DFT results

| formula | case | method | remark | result |
|---|---|---|---|---|
| pristine Ru(0001) | reaction Hf(NMe2)4 → C8H23HfN4* + H* (by C-H scission; Hf(NMe2)4 = tetrakis(dimethylamido)hafnium) at a full inhibitor layer of 1,2,4-triazole (bound by triazole → C2H3N3*; 3.8 per nm²), lateral cell area: 1.57 nm² | optB88-vdW//r2SCAN+rVV10 | not checked against measurements | transition-state energy (relative to the separated reactants) -0.38 eV; activation barrier (from the adsorbed state) 0.66 eV; shift of the transition-state energy by the inhibitor (inhibited less uninhibited surface, each at its best site) 2.34 eV; reaction energy (from the separated reactants to the adsorbed products) -0.60 eV |
| bare amorphous HfO2 | reaction Hf(NMe2)4 → Hf(NMe2)3* + NMe2* (Hf(NMe2)4 = tetrakis(dimethylamido)hafnium), 1.19 nm² cell | HSE06-D3(BJ)//r2SCAN+rVV10 | r2SCAN+rVV10 missed its lab check on barriers; one patch of a glass that a learned potential made; other bonds change too | transition-state energy (relative to the separated reactants) -3.65 eV |
| a-SiO2 (4.1 OH/nm²) | reaction O-H* + HfCl4 → O-HfCl3* + HCl at a full inhibitor layer of butanoic acid (bound by nPrCOOH + OH* → C4H7O2* + H2O; 3.4 per nm²), less one molecule per cell,, lateral cell area: 1.45 nm² | r2SCAN+rVV10 | not checked against measurements; an unconfirmed saddle; one patch of a glass that a learned potential made; the slab has a lower form | transition-state energy (relative to the separated reactants) -1.16 eV; activation barrier (from the adsorbed state) 0.68 eV; shift of the transition-state energy by the inhibitor (inhibited less uninhibited surface, each at its best site) -0.43 eV |
| pristine Mo(110) | reaction [O]* + MoCl5 → Cl* + [O]MoCl4* at a full inhibitor layer of pivalic acid (bound by tBuCOOH → C5H9O* + O* + ½ H2; 2.6 per nm²), lateral cell area: 1.54 nm² | rev-vdW-DF2//r2SCAN+rVV10 | not checked against measurements; from a constrained structure, not a true saddle; the top may be a constrained point on the way into the layer | transition-state energy (relative to the separated reactants) -0.35 eV |
| pristine W(110) | reaction HfCp2Cl2 → Hf(C5H5)2Cl* + Cl* (HfCp2Cl2 = dichlorobis(cyclopentadienyl)hafnium) at a full inhibitor layer of acetic acid (bound by AcOH → C2H3O2* + ½ H2; 7.4 per nm²), lateral cell area: 1.48 nm² | optB88-vdW//r2SCAN+rVV10 | not checked against measurements; from a constrained structure, not a true saddle | transition-state energy (relative to the separated reactants) 5.60 eV; activation barrier (from the adsorbed state) 6.26 eV |
| pristine Cu(111) | reaction [C2H5S]* + HfCl4 → Cl* + [C2H5S]HfCl3 at a full inhibitor layer of ethanethiol (bound by EtSH → C2H5S* + ½ H2; 6.1 per nm²), lateral cell area: 1.48 nm² | optB88-vdW//r2SCAN+rVV10 | not checked against measurements; a lower path may exist; the top may be a constrained point on the way into the layer | transition-state energy (relative to the separated reactants) 0.83 eV |
| amorphous Al2O3 | reaction Al-O + H2 → Al-H + H-O of one molecule with one Al-O bond, at one 1.79 Å bond picked as typical, with the attacked Al bonded to 5 O, and the leaving O to 3 Al at angles of 121° and 129° to the bond | r2SCAN on r2SCAN+rVV10 geometries | barely checked against measurements; a learned potential made the glass; probably about 0.2 eV too low, to judge by coupled cluster on molecules; the search is unsure in glasses with a metal; the attacked bond doesn't fully break; a higher saddle may lie on the way | transition-state energy (relative to the free gas and the empty glass) 2.77 eV |
| a-Ta2O5 (4.7 OH/nm²) | reaction [C2H3O2]H* + HfCl4 → [C2H3O2]HfCl3* + HCl at a full inhibitor layer of acetic acid (bound by AcOH + OH* → C2H3O2* + H2O; 3.9 per nm²), lateral cell area: 1.27 nm² | optB88-vdW//r2SCAN+rVV10 | not checked against measurements; an unconfirmed saddle; one patch of a glass that a learned potential made; the slab has a lower form | transition-state energy (relative to the separated reactants) -0.48 eV; activation barrier (from the adsorbed state) 1.33 eV |
| amorphous Si3N4 with 4.3 NH2 and 4.3 NH per nm² | reaction [C5H7O2]* + Ru(EtCp)2 → EtCp* + [C5H7O2]Ru(EtCp) (Ru(EtCp)2 = bis(ethylcyclopentadienyl)ruthenium) at a full inhibitor layer of acetylacetone (enol) (bound by Hacac + NH2* → C5H7O2* + NH3; 3.4 per nm²), less one molecule per cell,, 1.16 nm² cell | ωB97M-V//r2SCAN+rVV10 | not checked against measurements; from a constrained structure, not a true saddle; its edge-sharing tetrahedra may be unusually reactive; one patch of a glass that a learned potential made; the slab has a lower form | transition-state energy (relative to the separated reactants) 5.84 eV; activation barrier (from the adsorbed state) 6.78 eV |
| organosilicate glass (SiCOH) with one methyl group to each Si (modelled as Si22C22O33H66) | reaction Si-O + H2O → Si-OH + H-O of one molecule with one Si-O bond, at one 1.63 Å bond picked as typical, with the attacked Si bonded to 3 O and 1 C, and the leaving O to 2 Si at an angle of 148° to the bond | PBE0-D3(BJ) on r2SCAN+rVV10 geometries | barely checked against measurements; the glass is a bond-switching model; probably about 0.2 eV too low, to judge by coupled cluster on molecules | transition-state energy (relative to the free gas and the empty glass) 1.51 eV; activation barrier (from the molecule's lowest state beside the bond) 1.73 eV |
| B/P co-doped amorphous silica (3 B and 2 P per 14 Si, Si28B6P4O75 supercell) | reaction P=O + H2O → P(OH)-OH of one molecule with one P=O bond, for one 1.45 Å P=O bond chosen for a low-energy transition state, attacked P bonded to 4 O, double-bonded O to 1 P | r2SCAN on r2SCAN+rVV10 geometries | barely checked against measurements; the glass is a bond-switching model; other bonds change too; probably about 0.2 eV too low, to judge by coupled cluster on molecules; the highest of 2 saddles; a higher saddle may lie on the way | transition-state energy (relative to the free gas and the empty glass) 0.82 eV |
| bare NiSi(010) surface, indexed in Pnma with b as the shortest axis | reaction HfCl4 → HfCl3* + Cl* (with further changes of bonds), lateral cell area: 1.13 nm² | r2SCAN+rVV10 | this method missed its lab check on barriers; the slab has a lower form | transition-state energy (relative to the separated reactants) -1.74 eV |
| bare TiN(100) | reaction Mo(MeCp)(CO)2(NO) → O* + C8H7MoNO2* (Mo(MeCp)(CO)2(NO) = dicarbonyl(methylcyclopentadienyl)(nitrosyl)molybdenum) at a full inhibitor layer of acetylacetone (enol) (bound by Hacac → C5H7O2* + ½ H2; 3.4 per nm²), less one molecule per cell,, 1.78 nm² cell | r2SCAN+rVV10 | not checked against measurements; the top may be a constrained point on the way into the layer | transition-state energy (relative to the separated reactants) -0.12 eV; shift of the transition-state energy by the inhibitor (inhibited less uninhibited surface, each at its best site) 2.39 eV |
| amorphous TiO2 with 4.1 OH per nm² | reaction O-H* + MoCl5 → O-MoCl4* + HCl at a full inhibitor layer of acetylacetone (enol) (bound by Hacac + OH* → C5H7O2* + H2O; 2.0 per nm²), less one molecule per cell,, 1.46 nm² cell | optB88-vdW//r2SCAN+rVV10 | not checked against measurements; one patch of a glass that a learned potential made | transition-state energy (relative to the separated reactants) -1.03 eV; activation barrier (from the adsorbed state) 0.21 eV; shift of the transition-state energy by the inhibitor (inhibited less uninhibited surface, each at its best site) -0.13 eV; reaction energy (from the separated reactants to the adsorbed products) -1.39 eV; reaction energy (from the separated reactants to the separated products) -0.85 eV |
| hydrogenated amorphous SiCN with 39 atomic percent hydrogen (simulated as Si36N22C28H54) | reaction Si-N + H2O → Si-OH + H-N of one molecule with one Si-N bond, 3 typical bonds, averaged | PBE0-D3(BJ) on r2SCAN+rVV10 geometries | barely checked against measurements; the glass is a bond-switching model; probably about 0.2 eV too low, to judge by coupled cluster on molecules; at some sites the attacked bond doesn't fully break | transition-state energy (relative to the free gas and the empty glass) 1.65 eV; activation barrier (from the molecule's lowest state beside the bond) 1.99 eV |
| pristine Pt(111) | reaction Ru(tmm)(CO)3 → Ru(tmm)(CO)2* + CO* (Ru(tmm)(CO)3 = tricarbonyl(trimethylenemethane)ruthenium) at a full inhibitor layer of ethanol (bound by EtOH → C2H5O* + ½ H2; 4.2 per nm²), less one molecule per cell,, lateral cell area: 1.67 nm² | rev-vdW-DF2//r2SCAN+rVV10 | not checked against measurements; the top may be a constrained point on the way into the layer | transition-state energy (relative to the separated reactants) 0.53 eV; shift of the transition-state energy by the inhibitor (inhibited less uninhibited surface, each at its best site) 3.53 eV |